| Compound | System | Functional | Remark | Result |
|---|---|---|---|---|
| the sublimation 1/2 Rh2(C3H3N2)2(CO)4(s) → RhC5H3N2O2(g) (C3H3N2 has SMILES c1cn[n-]c1) | molecular crystal, space group Pnma, 4 formula units per primitive cell | rev-vdW-DF2 | this method missed its lab check on differences between like compounds; this functional's sublimation energies depend on the pseudopotentials | static-lattice sublimation energy 170.6 kJ/mol; Δ_subH at 298 K (approximated by static Δ_subE − 2RT) 165.7 kJ/mol |
| the sublimation 1/2 Zn2(C9H18NO)2(Et)2(s) → ZnC11H23NO(g) (C9H18NO has SMILES CC1(C)CCCC(C)(C)N1[O-]) | molecular crystal, space group C2/c, 2 formula units per primitive cell | rev-vdW-DF2 | this method missed its lab check on differences between like compounds; this functional's sublimation energies depend on the pseudopotentials | static-lattice sublimation energy 125.8 kJ/mol; Δ_subH at 298 K (approximated by static Δ_subE − 2RT) 120.9 kJ/mol |
| BF3(cr) | molecular crystal, space group P-1, 8 formula units per primitive cell | r2SCAN-D4//rev-vdW-DF2 | the same calculation in rev-vdW-DF2 missed its lab check on differences between like compounds | static-lattice sublimation energy 33.5 kJ/mol; molar enthalpy of sublimation at T = 298 K 28.8 kJ/mol; D4 contribution to ΔE_sub (static) 9.8 kJ/mol |
| solid Si3O2Cl8 (SMILES Cl[Si](Cl)(Cl)O[Si](Cl)(Cl)O[Si](Cl)(Cl)Cl) | molecular crystal, space group Pnma, 4 formula units per primitive cell | rev-vdW-DF2 | this method missed its lab check on differences between like compounds; this functional's sublimation energies depend on the pseudopotentials | static-lattice sublimation energy 95.0 kJ/mol; molar enthalpy of sublimation at T = 298 K 90.1 kJ/mol; energy required to separate the crystal into isolated molecules frozen at their crystal geometry 98.1 kJ/mol; ΔE_intra (crystal conformation → relaxed gas-phase conformation) -3.1 kJ/mol |
| solid Fe(C7H16N3)2(tmeda) (C7H16N3 has SMILES CC(C)[N-]N=NC(C)(C)C) | molecular crystal, space group C2/c, 2 formula units per primitive cell | r2SCAN+rVV10//rev-vdW-DF2 | the same calculation in rev-vdW-DF2 missed its lab check on differences between like compounds | static-lattice sublimation energy 154.2 kJ/mol; Δ_subH at 298 K (approximated by static Δ_subE − 2RT) 149.2 kJ/mol |
| solid Zn(C8H14NO)2 (C8H14NO has SMILES CCCN=C(C)C=C(C)[O-]) | molecular crystal, space group C2, 2 formula units per primitive cell | PBE0-D4//rev-vdW-DF2 | the same calculation in rev-vdW-DF2 missed its lab check on differences between like compounds | static-lattice sublimation energy 128.5 kJ/mol; Δ_subH at 298 K (approximated by static Δ_subE − 2RT) 123.6 kJ/mol; D4 contribution to ΔE_sub (static) 127.2 kJ/mol |
| solid Al(OtBu)3(C2H7N) (C2H7N has SMILES CNC) | molecular crystal, space group P21/c, 4 formula units per primitive cell, hypothetical packing copied from the Ga analogue, an ordered model of a disordered crystal | r2SCAN-D4//rev-vdW-DF2 | the same calculation in rev-vdW-DF2 missed its lab check on differences between like compounds | static-lattice sublimation energy 105.9 kJ/mol; Δ_subH at 298 K (approximated by static Δ_subE − 2RT) 101.0 kJ/mol; D4 contribution to ΔE_sub (static) 66.1 kJ/mol |
| solid Zn(C9H12N2)(acac)2 (C9H12N2 has SMILES c1cc(N2CCCC2)ccn1) | molecular crystal, space group Fdd2, 2 formula units per primitive cell | r2SCAN+rVV10//rev-vdW-DF2 | the same calculation in rev-vdW-DF2 missed its lab check on differences between like compounds | static-lattice sublimation energy 215.9 kJ/mol; Δ_subH at 298 K (approximated by static Δ_subE − 2RT) 210.9 kJ/mol |